Simulation summary

When the aqueous cleavage of the Ga-As bond of Ga(OH)2(H2O)-AsH2 (a cluster model of GaAs) by OH⁻ (1 further explicit water, etchant at 1 mol/L, hydrolysis) is calculated with PBE0-D3(BJ)/SMD//B3LYP-D4 (remark: this method missed its lab check; the change with temperature is unreliable; the metal has fewer neighbors than in many solids, so may react far more easily than its film; the metal may hold too few waters; with so few waters the barrier may be far off; ωB97M-V's barriers on metals are below measured ones), the base-10 logarithm of the per-bond Eyring rate in s⁻¹ at 80 °C and an etchant concentration of 1 mol L⁻¹ is -1.0.
We ran DD-r2SCAN on Li on Zn's site next to Sn on In's site in InGaZnO4 in P2/m (with its cations ordered, on the In site with 6 O neighbours at a mean 2.19 Å, net spin 1 μB at charge +1 and 0 μB at charge 0, in a metastable form at charge +1) (remark: the pair isn't bound at some charges; from an extrapolated curve; such barriers missed their lab check, and real ones can be far lower) and found that its Marcus barrier for electron capture in charge state +1 is 0.88 eV, its height of the crossing point above the initial-state minimum in the configuration coordinate diagram, hole capture at q = 0 is 0.01 eV and its Marcus barrier for hole capture in charge state 0 is 0.02 eV.
When a Zn atom (with a share of the trapped electrons; neighbours O at 2.10, 2.12 and 2.14 Å; nearest metal Ga at 2.43 Å; 4.0 Å from the defect) at interstitial H (charge -1; as a hydroxyl; nearest metals Ga at 2.4 Å, Zn at 2.7 Å, Ga at 2.8 Å, Ga at 3.0 Å and Ga at 3.0 Å) in amorphous gallium-zinc oxide (2:1 Ga:Zn) is calculated with HSE06 on r2SCAN geometries (remark: such values missed their lab check; a learned potential made the glass; metals trap two of the electrons), the zinc-67 quadrupolar coupling C_Q is -19.8 MHz and the asymmetry η$_{Q}$ of the quadrupole coupling tensor is 0.78.
When Be diffusion by exchange with a vacancy in niobium diboride in P6/mmm, no. 191 (on Nb's site, paired with a vacancy of Nb) is calculated with r2SCAN, the net Bader charge of the Be atom in the transition state is 1.54 e, the m_Be at the TS is 0.08 μB, the relaxation volume at the saddle point is -1.7 Å³, the closest Be-B contact in the saddle-point configuration is 2.03 Å and the closest Be-Nb contact in the saddle-point configuration is 2.51 Å.
We ran r2SCAN ΔSCF on HSE06 geometries on a Si atom (bonded to 2 O at 1.56 to 1.65 Å, 1 H at 1.81 Å and 1 C at 1.82 Å; 2.2 Å from the defect's centre; 0.8 Å into the amorphous SiO2 from the interface) at an O vacancy (charge +2; 0.6 Å into the amorphous SiO2 from the interface) in a stack of SiO$_{2}$/4H-SiC(11$\bar{2}$0) (remark: atoms' shifts narrowly missed their lab check; one small model of the interface; a final state kept from drawing electrons into an empty level; the frozen core made Si's shifts 12% too large in test molecules) and found that its Si 2p CLS vs. the same atom with the defect absent is 1.57 eV.
We ran HISS on V_As defect in the interface region of Al$_{2}$O$_{3}$ on In$_{0.5}$Ga$_{0.5}$As(110) (7.1 Å into the In0.5Ga0.5As from interface 1, the upper (110) face of In0.5Ga0.5As against Al2O3, at a site bonded to 2 Ga + 2 In) (remark: one site in one model; the same calculation in HSE06 missed its lab check) and found that its defect effective U parameter centered on charge state 0 is -0.26 eV.
When the reaction AlH3(N(CH3)3)* → AlH3* + N(CH3)3* on Al/Ni-terminated NiAl(110) precovered with 1.2 iPr-dad per nm² (1.64 nm² cell, iPr-dad: 1,4-diisopropyl-1,4-diazabutadiene) is calculated with RPBE//rev-vdW-DF2 (remark: the barrier may be too high, as the path starts above the reactants' lowest state), the energy barrier for the surface reaction from the adsorbed initial state is 0.76 eV and the energy of the activated complex relative to the reactant in the gas phase is 0.64 eV.
We ran r2SCAN on a C antisite on the Si site neighboring Cl at the C position in 4H-silicon carbide (on the hexagonal site of C and the quasi-cubic site of Si, net spin 1 μB at charge +2 and 0 μB at charge +1, in a metastable form at charge +2) (remark: such barriers missed their lab check, and real ones can be far lower) and found that its height of the crossing point above the initial-state minimum in the configuration coordinate diagram, hole capture at q = +1 is 0.24 eV and its Marcus barrier for hole capture in charge state +1 is 0.59 eV.
We ran r2SCAN+rVV10 on polar orthorhombic (Pca21) ZrO2 with Sc on 12.5% of the cation sites and compensating vacancies on 3.12% of the O sites ((111) film at 0% biaxial strain, one quasi-random Zr28Sc4O62 cell, uniform polarization reversal through the tetragonal structure) (remark: this method missed its lab check; the polar phase is strongly distorted; real films switch at far lower fields) and found that its ideal coercive field from the steepest point of the switching energy profile, forward is 5.7 MV/cm and its intrinsic coercive field from max. dE/dP along the path, backward switching is 4.9 MV/cm.
We ran HSE06 ΔSCF on r2SCAN+rVV10 geometries on a W atom (in Cl4W; bonded to 4 Cl, and to 2 O of the surface) of the adsorbed product of the step O-H* + WCl5 → O-WCl4* + HCl on hydroxylated ($\bar{1}$11) surface of monoclinic HfO$_{2}$ with 2.3 terminal and 2.3 bridging OH groups per nm² (coverage 0.76 per nm²) (remark: not checked against measurements; the product may have lower forms; about the mean of a spin-split line; less sure for a transition metal in a compound) and found that its W 4f7/2 core-level shift with respect to W bound to 6 F atoms in gaseous WF$_{6}$ is -6.60 eV.
When an O atom (bonded to 2 Ga and 1 Zn; 2.75 Å from the defect) at an O vacancy holding one H (charge +1; as H on metal; the missing O was bonded to 1 Ga and 2 Zn; nearest metals Ga at 1.7 Å, Zn at 2.0 Å, Zn at 2.1 Å, Ga at 3.0 Å and Zn at 3.4 Å) in amorphous gallium-zinc oxide (1:2 Ga:Zn) is calculated with HSE06 on r2SCAN geometries (remark: such values missed their lab check; a learned potential made the glass), the C_Q(¹⁷O) is 4.97 MHz.
We ran HSE06 on fluorine on the oxygen site in an amorphous HfO$_{2}$/amorphous SiO$_{2}$ stack between TiN(001) electrodes with 1.7 excess oxygen atoms per nm² (9.0 Å from the electrode's outer plane at interface 2 (with the amorphous SiO2) and 1.8 Å from the boundary between the oxides, in the amorphous SiO2, at a site bonded to 2 Si, 8.6×10¹³ per cm²) (remark: one site in one model) and found that its q at E$_{F}$ of the electrode is 1 e, its change in the electrode's Bader electron count caused by the defect is 0.47, its F–Si bond length, the shortest bond of the F atom is 1.630 Å and its Bader effective charge of the F atom (negative = electrons gained) is -0.88 e.
When the surface reaction Ni(CH$_{2}$CHCH$_{2}$)$_{2}$(ads) → Ni(CH$_{2}$CHCH$_{2}$)(CH$_{2}$CHCH)(ads) + H(ads) on NiSi(111) (Ni/Si termination, Ni precoverage 7.8 nm⁻²) (1.16 nm² cell) is calculated with harmonic transition-state theory on rev-vdW-DF2 (remark: this method missed its lab check on clean surfaces' barriers; an adsorbed state may be short-lived; the barrier may be far too high, as the path may not begin at the reactant's lowest pose; a lower path, on which other bonds change too, may exist; may be too fast, as any rise to the separated fragments isn't counted), the log10 of the forward rate constant in s⁻¹ at 200 °C is 2.0, the log10 of the forward rate constant in s⁻¹ at 300 °C is 3.8 and the log10 of the forward rate constant in s⁻¹ at 400 °C is 5.1.
We ran RPBE on Pd4 on θ-TaN(0001) terminated by a full NH layer in place of the next N (lowest form found, unreacted with the surface) (remark: the same calculation in r2SCAN+rVV10 missed its lab check; a lower flat form between the capping groups may have been missed; rests on an intact structure that is metastable against reacting with the surface; a cluster changed between flat and heaped in this method; an idealized termination) and found that its splitting energy into 2-atom + 2-atom adsorbed clusters is 3.03 eV.
When the reaction InCl3(g) → InCl2* + Cl* (dissociative adsorption; the two halves go to neighbouring atoms of two dimers in one row) at whichever two nearby dimer atoms give the lowest path (bare Ge and bare Ge) on clean Ge(001)-(2×1) surface (2.56 nm² cell) is calculated with HSE06-D3(BJ)//r2SCAN+rVV10 (remark: not checked against measurements; a state with two lone dangling bonds may have a lower, spin-polarized form; other bonds change too), the reaction energy ΔE, separated reactants → product is -2.86 eV.
When an O atom (neighbours Zn at 1.98 Å (which has 4 O), In at 2.03 Å (6 O), In at 2.06 Å (5 O)) in amorphous mixed oxide of indium, gallium and zinc in the atomic proportions 5:1:6 (defect-free, quenched sample 5, 1 eV broadening, energy scale calibrated to ZnO's measured peak) is calculated with r2SCAN with a full core hole (remark: such values missed their lab check; a learned potential made the glass), the leading-edge position of the O K-edge XAS at σ$_{abs}$ = 0.25 Mb is 530.82 eV, the spectral centroid E$_{c}$ of the oxygen K-edge absorption in the range 528 to 548 eV is 538.60 eV, the E$_{peak}$ (O K-edge XAS, peak 1 of 3) is 533.4 eV, the O K-edge NEXAFS peak energy (2nd peak out of 3) is 536.7 eV and the O K-edge XANES peak position (peak 3 of 3) is 538.5 eV.
When an ordered monolayer of C6H6O (R-OH → RO* + ½ H2, R = phenyl) on pristine Rh(111) (4.6 molecules per nm², 2 per cell) is calculated with rev-vdW-DF2, the average number of molecule–surface bonds is 2.5 per molecule, the mean bond length between adsorbate O and surface Rh is 2.16 Å and the length of the bond between the molecule's carbon atom and the surface rhodium atom is 2.20 Å.
When a gain peak (mostly the bend of CH bonded to two C, Pt and Ru; the higher in wavenumber of 2 such) in the infrared difference spectrum (after less before, reacting groups only, field normal to the surface, 20 cm-1 line width) of the step Pt(MeCp)Me3 → C9H15Pt* + H* (Pt(MeCp)Me3 dissociates at a C-H bond of the ring's methyl) on bare Ru(0001) surface (1.0 nm² cell) is calculated with r2SCAN+rVV10 (remark: such values missed their lab check in r2SCAN+rVV10; the product may have lower forms), the ω$_{harm}$ is 1399 1/cm.
We ran PBEsol on the band of the O-H stretch of hydrogen-bonded OH bonded to Si (one mode per cell) at the reacting site before the step O-Ru(C5H5)* + HCOOH → O-Ru(O2CH)* + CpH (earlier: RuCp2 binds at O-H and loses Cp as CpH) on low-cristobalite SiO$_{2}$(101) (single-silanol coverage: 4.9 nm⁻²) (1.6 nm² cell) (remark: not checked against measurements; rough, from few k-points) and found that its I$_{IR}$ per cell (in-plane, x + y) is 1500 km/mol.
We ran ωB97M-V//ωB97X-D3(BJ) on the gas-phase dissociation Hf(NMe2)3(O2CH)⁺ → Hf(NMe2)2(O2CH) + NMe2⁺ (rearranged) (remark: not checked against measurements) and found that its ΔE$_{diss}$(0 K) is 3.01 eV.
When the reaction CH3N(CH)CH2CN(CH)CH3* → CH3N(C)CH2CN(CH)CH3* + H* on Co(0001) is calculated with harmonic transition-state theory on RPBE//rev-vdW-DF2 (remark: the program warned about an electronic state), the log10 of the forward rate constant in s⁻¹ at 200 °C is 12.9, the log10 of the forward rate constant in s⁻¹ at 300 °C is 13.1, the log10 of the forward rate constant in s⁻¹ at 400 °C is 13.1 and the log10 of the reverse rate constant in s⁻¹ at 300 °C, per site at unit coverages is 7.1.
We ran PBEsol on Al substituting for Mo at the coincidence interface of tetragonal MoSi$_{2}$(110) with O-terminated α-quartz SiO$_{2}$(0001) (one solute atom per 1.59 nm², matched at 9:7 surface cells, rotated by 19°, SiO2 strained by 4.4% and 4%) (remark: not checked against measurements; an idealized interface, with no sites tried inside the SiO2; the partner has distorted) and found that its E$_{seg}$ at the most stable segregation site, relative to a substitutional site in bulk MoSi$_{2}$ (negative if bound) is -4.41 eV.
We ran RPBE-D3(0) on r2SCAN+rVV10 geometries on one O2 molecule on free-standing monolayer h-BN with a four-atom hole (one N and its three neighbours) whose 6 rim atoms each carry one H (remark: r2SCAN+rVV10 missed its lab check on the few such cases measured; partly strain, at r2SCAN+rVV10's lattice constant) and found that its permeation TS energy (gas-phase reference) is 0.96 eV and its penetration barrier relative to the physisorption minimum is 1.08 eV.
We ran HSE06 on r2SCAN+rVV10 geometries on a bilayer of BiTeCl (Te-Bi-Cl from the bottom) in AbC BaC stacking (sites lettered from the bottom, anions in capitals) (remark: not checked against measurements) and found that its vacuum-aligned VBM (upper-side vacuum as zero, at 0.24 of the Γ-to-K path) is -7.368 eV, its VBM weight on layer 1 from the bottom is 5 %, its VBM weight on layer 2 from the bottom is 95 %, its CBM at Γ vs. vacuum (top surface) is -5.853 eV, its contribution of layer 1 from the bottom to the conduction band minimum is 94 % and its contribution of layer 2 from the bottom to the conduction band minimum is 6 %.
When Ge on Al's site next to Hf on Al's site in wurtzite AlN in P63mc (charge +1, spin 1/2, about C1 symmetry, nucleus: Al with 4 N at 1.87 to 1.90 Å, 3.15 Å from the atom with the most spin) is calculated with DD-PBE0 on HSE06 geometries (remark: this charge is never the stable one; the isotropic part lacks core polarization), the ²⁷Al Fermi contact coupling A$_{iso}$ is 18.6 MHz and the ²⁷Al anisotropic hyperfine constant b (A∥ = a + 2b) is 1.47 MHz.
When oxygen-vacancy–hydrogen complex near the interface of an amorphous La$_{2}$O$_{3}$ film on amorphous SiO$_{2}$ (0.5 Å into the amorphous La2O3 from interface 1) is calculated with HISS (remark: one site in one model; the passivant doesn't stay bonded at the defect; a nearby site is lower; a lower state of another sort isn't counted; includes a wider rearrangement of the stack; an unsure charge correction; the same calculation in HSE06 missed its lab check), the +3/+1 CTL referenced to the VBM of amorphous La$_{2}$O$_{3}$ is 2.15 eV.
When a shorted metal/ferroelectric/metal capacitor with a tetragonal PbTiO$_{3}$ (001) film (space group P4mm) between a SrO-ended SrRuO$_{3}$(001) bottom contact and an Ir(001) top contact (17 cation planes thick, ending in TiO2, cubic perovskite SrRuO3 and fcc Ir strained to fit the film, abrupt single-domain model, polarized away from the top interface, at the interface that the polarization points toward) is calculated with r2SCAN+rVV10 (remark: not checked against measurements), the height of the first electrode layer above the film's outermost cations is 1.94 Å, the electrode rumpling (first atomic layer) is 0.29 Å, the Bader charge per unit area of the electrode half nearer the interface is -0.17 e/nm², the ⟨q$_{Bader}$⟩ of the film's outermost O atoms is -1.29 e and the greatest out-of-plane protrusion of the film's O atoms past its interfacial cation layer is -0.20 Å.
When the reaction Mn* + 2 Cl* + SMe2(g) → Mn vacancy + MnCl2(SMe2)(g) at a top Mn atom (originally bonded to 5 Cl) on MnCl$_{2}$ (10$\bar{1}$4) surface (1.58 nm² cell) is calculated with rev-vdW-DF2//r2SCAN+rVV10 (remark: not checked against measurements), the overall reaction energy per atom removed is 1.43 eV.
We ran HSE06 on a missing Ga atom near the Al$_{2}$O$_{3}$/Ga-terminated GaAs(001) interface (3.2 Å into the GaAs from interface 1, the upper cation-terminated (001) face of GaAs against Al2O3, at a site bonded to 4 As) (remark: one site in one model; a metastable level; includes a wider rearrangement of the stack; not converged with the cell's size; this method missed its lab check; includes rebonding) and found that its vertical charge transition level above the GaAs VBM (charge -2 → -1) is 0.16 eV, its lattice relaxation energy following the vertical -2 → -1 transition is 0.98 eV and its mass-weighted displacement ΔQ between charge states -1 and -2 is 15.4 amu^½ Å.
When an O-vacancy–2H complex near the interface of a HfO$_{2}$ overlayer on Si(001) (6.5 Å into the amorphous HfO2 from interface 1, the upper (001) face of Si against HfO2) is calculated with HISS (remark: one site in one model; one charge is only metastable; the passivant doesn't stay bonded at the defect; an unsure charge correction; its depth differs with its charge; the same calculation in HSE06 missed its lab check), the +4/+2 trap level above the silicon valence band edge is -0.32 eV and the +3/+2 trap level above the silicon valence band edge is -1.42 eV.
We ran HSE06 on Ga on Hf's site next to La on Hf's site in HfZrO4 in Pc (polar orthorhombic phase, Hf and Zr in alternate (001) planes, charge -1, spin 1/2, about C1 symmetry, nucleus: Hf with 7 O at 2.07 to 2.19 Å, 2.13 Å from the atom with the most spin) (remark: this charge is never the stable one; the isotropic part lacks core polarization) and found that its ¹⁷⁷Hf HFC principal value A$_{ii}$ (lowest in magnitude) is -11.3 MHz, its principal component of A(¹⁷⁷Hf) with the second-largest magnitude is -11.6 MHz and its ¹⁷⁷Hf HFC principal value A$_{ii}$ (greatest in magnitude) is -12.6 MHz.
When the vapor-phase conversion of Co(CH$_{2}$CHCH$_{2}$)(CO)$_{3}$ and AlI$_{3}$ into CoI(CO)$_{3}$ and Al(CH$_{2}$CHCH$_{2}$)I$_{2}$ by exchange of ligands is calculated with collision-limit rate theory on r2SCAN-D4//ωB97X-D3(BJ) (remark: not checked against measurements; no saddle was found, and the real rate may be far lower; needs a change of spin, so may be far slower; another path, which needs no crossing of spins, may set the rate), the upper limit on log10 of the high-pressure limiting rate coefficient in cm³ molecule⁻¹ s⁻¹ for the triplet channel at 100 °C is -19.5, the upper limit on log10 of the high-pressure limiting rate coefficient in cm³ molecule⁻¹ s⁻¹ for the triplet channel at 200 °C is -16.8, the upper limit on log10 of the high-pressure limiting rate coefficient in cm³ molecule⁻¹ s⁻¹ for the triplet channel at 300 °C is -15.0 and the upper limit on log10 of the high-pressure limiting rate coefficient in cm³ molecule⁻¹ s⁻¹ for the triplet channel at 400 °C is -13.8.